Computed values

PNbO4 [I41/a] by PBEsol → ΔE_f -2.01 eV atom⁻¹